Computed values

| compound | case | functional | remark | electron work function [eV] |
|---|---|---|---|---|
| Ni₂PClBr₂ | nanosheet, uniaxially strained in-plane by +3%, normal to a shortest lattice vector, remaining dimensions unchanged | RPBE | doubtful | 5.71 |